Calculated properties

* fluorinated monoclinic HfO2(001) surface with 7.6 bridging F atoms per nm², F atom (in F5Mo; bonded to Mo; F-Mo 1.85 Å) of reacted MoF6 (split into F5Mo (on Hf and O) and F (on Hf)), areal coverage of 0.95 per square nanometer: r²SCAN ΔSCF on r²SCAN+rVV10 geometries (remark: its lab check passed, but had no case like this; one of several forms of this termination; the surface is metastable, as it has a lower form; other products may be lower; less sure, as electrons probably drifted into a level that the hole pulls down) binding energy E_b of the fluorine 1s level with respect to the vacuum level of the surface without adsorbates (calibrated to one measured line) 690.91 eV